DFT (r2SCAN) gives Si (Fd-3m) with Sb on 0.781% of the Si sites (3.9×10²⁰ cm⁻³) (periodic array of neutral dopants, at the undoped r2SCAN lattice, no spin-orbit coupling) (remark: not checked against measurements) a Fermi level above the conduction band edge (undoped host with as many electrons in rigid bands) of 0.163 eV and a density of states at the Fermi level (undoped host with as many electrons in rigid bands) of 4.4e+21 per eV per cm³.
rev-vdW-DF2 predicts that decomposition of adsorbed Ti(NH3)Cl4 to adsorbed TiCl4 and adsorbed NH3 on N/Ti-terminated TiN(100) (remark: this method missed its lab check; only an estimate, as no saddle converged) has an activation barrier from the adsorbed reactant of 0.88 eV.
rev-vdW-DF2 gives HCOO on O-precovered Mo(110) (6.2 O/nm²) (1.12 nm² cell) a net Bader charge on the adsorbate of -0.67 e, a work function change on adsorption of -0.33 eV and a highest harmonic wavenumber of the adsorbate of 2996 cm-1.
optB88-vdW//r²SCAN+rVV10 predicts that the reaction O-H* + WCl5 → O-WCl4* + HCl at a full inhibitor layer of bis(dimethylamino)dimethylsilane (bound by SiMe2(NMe2)2 + H* → SiC4H12N* + C2H7N; 2.1 per nm²), less one molecule per cell, on amorphous SiO2 with 4.1 OH/nm² (1.45 nm² cell) (remark: not checked against measurements; one patch of a glass that a learned potential made; the reference layer relaxed to a lower form; the slab has a lower form) has a transition-state energy (relative to the separated reactants) of -0.08 eV, an activation barrier (from the adsorbed state) of 0.89 eV, a shift of the transition-state energy by the inhibitor (inhibited less uninhibited surface, each at its best site) of 0.46 eV, a reaction energy (from the separated reactants to the adsorbed products) of -0.58 eV and a reaction energy (from the separated reactants to the separated products) of -0.39 eV.
r²SCAN on r²SCAN+rVV10 geometries predicts that a C atom (in C8H23HfN4; bonded to 3 H and N; one of 7 alike) of reacted Hf(NMe2)4 (split into C8H23HfN4 (on W) and H (on W)) on bare W(110) (coverage 0.88 per nm²) (remark: other products may be lower) has a Bader charge of C (ground state) of 0.29 e, a Bader charge of C (with the core hole, counting its charge) of -0.82 e, an adsorbate's gain of Bader electrons with the core hole (which overstates the charge transfer) of 0.57 and a range of the initial-state C 1s shifts over the like atoms (highest less lowest) of 0.40 eV.
DFT (r2SCAN) predicts that cubic Nb in Im-3m (in tension along [100], other stresses relaxed) has a distance between the Nb-Nb neighbours that the load stretches most (at 0% tensile strain) of 3.303 Å, a distance between the Nb-Nb neighbours that the load stretches most (at 1% tensile strain) of 3.336 Å, a distance between the Nb-Nb neighbours that the load stretches most (at 2.5% tensile strain) of 3.386 Å and a distance between the Nb-Nb neighbours that the load stretches most (at 5% tensile strain) of 3.469 Å.
HSE06 on r²SCAN geometries predicts that an O atom (bonded to 4 Zn; 3.87 Å from the defect) at interstitial H (charge -1; as H on metal; nearest metals Ga at 1.6 Å, Zn at 2.6 Å, Zn at 2.9 Å, Zn at 3.0 Å and Zn at 3.0 Å) in amorphous 1:1:4 indium-gallium-zinc oxide (remark: such values missed their lab check; a learned potential made the glass; usually not the lowest form at this charge) has a quadrupole coupling C_Q of ¹⁷O of 3.99 MHz.
PBEsol on HSE06 geometries gives Fe substituting for Si in sinoite (Si2N2O) (charge +1, spin 3/2, about C1 symmetry, nucleus: N with 2 Si at 1.74 to 1.76 Å and 1 Fe at 1.80 Å, 1.8 Å from the atom with the most spin) (remark: the ground state is unsure) an isotropic ¹⁴N hyperfine coupling a of 0.11 MHz, an axial ¹⁴N hyperfine coupling b (A∥ = a + 2b) of 2.93 MHz and a net spin on the atom (in its Voronoi cell) of 0.160 electrons.
r²SCAN-D4//ωB97X-D3(BJ) predicts that the appearance of F⁺ from gaseous MoFCl3 under electron impact (co-products: MoCl3 + 2 e⁻) (remark: not checked against measurements) has a thermochemical threshold energy at 0 K of 22.39 eV.
r²SCAN+rVV10 gives single cesium adatom on suspended monolayer ZrS2 (1T polytype) without defects (at the transition state for passing through) a distance from the sheet's mid-plane of 0.34 Å, a Bader charge of Cs of 0.72 e, a Hirshfeld moment of Cs of 0.03 μB, a net spin moment of 1 μB, a shortest Cs-S distance of 2.98 Å and a shortest Cs-Zr distance of 3.07 Å.
r²SCAN+rVV10 predicts that the Si-terminated fluorite NiSi2(111) / one sheet of graphene / Si-terminated fluorite NiSi2(111) junction (listed from the bottom up, matched at 3:7:3 surface cells, strained by up to 0.7%, each crystal's close-packed rows turned from the last one's by 11° then 11°, the two leads aligned, taking the sheet's zigzag rows) (remark: an idealized interface) has an interlayer spacing (between the lower NiSi2 and the graphene) of 3.37 Å and a shortest Si-C distance (between the lower NiSi2 and the graphene) of 3.39 Å.
harmonic transition-state theory on optB88-vdW//rev-vdW-DF2 gives the reaction Al(C2H5)3* → Al(C2H5)2* + C2H5* on Al-terminated θ-CuAl2(001) precovered with 6.2 C2H5 per nm² (1.46 nm² cell) (remark: the same calculation in rev-vdW-DF2 missed its lab check on clean surfaces' barriers; the surface itself rearranges; the layer rearranges into a higher form than its reference, and a lower one may exist; may be too fast, as any rise to the separated fragments isn't counted) a log10 of the forward rate constant in s⁻¹ (200 °C) of -17.8, a log10 of the forward rate constant in s⁻¹ (300 °C) of -13.2, a log10 of the forward rate constant in s⁻¹ (400 °C) of -10.0 and a log10 of the reaction probability per collision from the gas (300 °C, if the layer doesn't block it) of -23.9.
r²SCAN on HSE06 geometries gives substitutional Sn complexed with substitutional In in diamond cubic Si (charge 0, spin 1/2, about C3v symmetry, nucleus: Si with 3 Si at 2.33 to 2.35 Å and 1 In at 2.51 Å, 4.14 Å from the atom with the most spin, mean of 3 alike) a net spin on the atom (in its Voronoi cell) of 0.027 electrons.
rev-vdW-DF2 gives In on Sn's site beside a vacancy of S in free-standing monolayer 1T-SnS2 (remark: not checked against measurements) a binding energy (positive if they attract) (between neutral defects) of 1.15 eV.
transition-state theory on r²SCAN+rVV10 (no better than guessing on published processes) gives the initial uptake of MoCl5 after the inhibitor C6H6 (100 Pa; a layer with a one-molecule gap in each cell wherever it stays) on bare Mo(110) versus amorphous SiO2 with 4.1 OH per nm² (precursor at 10 Pa) (remark: this method missed its lab check on sticking probabilities; first steps on ideal surfaces, not a film's selectivity; one patch of a glass that a learned potential made; the slab has a lower form; this approach missed its lab check on selectivity; uptake on Mo(110) may be too high; uptake on SiO2 may be too low) a log10 of the uptake rate on Mo(110) over that on SiO2 (250 °C) of 1.0, a log10 of the uptake rate on Mo(110) over that on SiO2 (400 °C) of 1.8 and a log10 of the uptake rate on Mo(110) over that on SiO2 (550 °C) of 2.2.
harmonic transition-state theory on rev-vdW-DF2 predicts that decomposition of adsorbed SiFN(CH3)2 to adsorbed N(CH3)2 and adsorbed SiF on Ni/Si-terminated NiSi(111) (remark: this method missed its lab check on barriers; the surface itself rearranges) has a log10 of the forward rate constant in s⁻¹ (200 °C) of 7.3, a log10 of the forward rate constant in s⁻¹ (300 °C) of 8.4 and a log10 of the forward rate constant in s⁻¹ (400 °C) of 9.1.